Computed values

With LAK on r2SCAN geometries, we obtain for a Ga atom (neighbours O at 1.79, 1.85 and 2.00 Å; H at 1.52 Å; nearest metal Ga at 3.18 Å; 1.52 Å from the defect) at an O vacancy holding one H (charge -1; as H on metal; the missing O was bonded to 1 In and 2 Ga; nearest metals Ga at 1.8 Å, In at 2.1 Å, Ga at 2.1 Å, Ga at 3.4 Å and Ga at 3.6 Å) in non-crystalline In-Ga oxide of metal composition In:Ga = 1:5 (remark: such values missed their lab check; a learned potential made the glass; metals trap two of the electrons, and in HSE06 such forms are almost never as stable as charge +1) a ⁷¹Ga quadrupolar coupling constant C_Q of 38.0 MHz and a quadrupolar asymmetry parameter η_Q of 0.85.
Calculations on an In-for-N substitution (In_N) in V2N (space group No. 162) (lowest-energy inequivalent site) with optB86b-vdW on r2SCAN geometries (remark: not checked against measurements) yield a solution energy of In relative to bulk In and N2 of 9.47 eV.
Calculations on SiC (space group No. 186) (6H structure, tensile strain applied along [2-1-10], other strain components free to relax) with DFT-r2SCAN yield a minimum Si–C distance at maximum stress among atoms that are neighbors in the unstrained crystal of 1.85 Å and a d_max(Si–C) at peak stress over pairs that are neighbors at zero strain of 2.21 Å.
With PBEsol on HSE06 geometries, we obtain for a substitutional Cr atom (Cr_C) in cubic diamond (C) (charge 0, spin 1, about Td symmetry, nucleus: C with 4 C at 1.54 Å, 3.56 Å from the atom with the most spin, mean of 6 alike) an A_iso(¹³C) of 0.04 MHz, a ¹³C anisotropic hyperfine parameter b (A∥ = a + 2b) of 0.47 MHz and a spin density integrated over the atom's Voronoi cell of 0.000 electrons.
With DD-RSH-CAM + a hydrogenic model with r2SCAN's band mass, we obtain for a K-for-Sn substitution (K_Sn) in romarchite (SnO) (remark: an unsure finite-size correction; the host's gap may be too wide; this method missed its lab check) a (0/-) charge transition level below the CBM of 0.45 eV.
With HSE06 (partly with r2SCAN force constants) + T-matrix and Boltzmann transport, we obtain for Ag on Al's site in wurtzite AlN (space group P63mc) (charge +1, 3 unpaired electrons, no free-carrier scattering, averaged over directions) (remark: the same calculation in r2SCAN missed its lab check on dopants that give free carriers; the defect's scattering is probably a little low; leaves out scattering by the defect's spin or reorientation; from a small supercell, whose images affect the defect strongly) a k_L (300 K, defect conc. 1e17 cm⁻³) of 337 W/(m·K), a lattice component of the thermal conductivity at 300 K with 1 × 10¹⁸ defects per cm³ of 320 W/(m·K), a κ_lat(300 K) at a defect concentration of 1×10¹⁹ cm⁻³ of 255 W/(m·K), a lattice thermal conductivity κ_L (300 K, 1e20 defects/cm³) of 119 W/(m·K) and a k_L (300 K, defect conc. 1e21 cm⁻³) of 34.1 W/(m·K).
With r2SCAN+rVV10, we obtain for the band of the Si-O stretch of O bonded to Hf and Si (one mode per cell) at the reacting site after the step HfCl4 → HfCl3* + Cl* on bare low-quartz SiO2(0001) closed by Si-O-Si bridges (in-plane cell area of 1.4 nm²) (remark: the product may have lower forms) a mean length of the bonds involved in the stretch of 1.607 Å, a Cartesian IFC between the bonded atoms in the bond direction of 26.2 eV/Å² and a contribution of the assigned motion to the band of 59 %.
With RPBE on rescaled r2SCAN geometries, we obtain for a free-standing 1.23 nm thick (001) film of PdSi (space group No. 62) (16-atomic-layer slab, both surfaces Si-terminated, unrelaxed spacing of 0.73 Å to the subsurface Pd layer, T = 300 K, transport along [010]) (remark: not checked against measurements) a width-normalised ballistic conductance for a chemical potential shift of -0.2 eV of 8.10 G₀/nm, a width-normalised ballistic conductance for a chemical potential shift of -0.1 eV of 8.33 G₀/nm, a width-normalised ballistic conductance for a chemical potential shift of +0.1 eV of 8.87 G₀/nm and a width-normalised ballistic conductance for a chemical potential shift of +0.2 eV of 7.90 G₀/nm.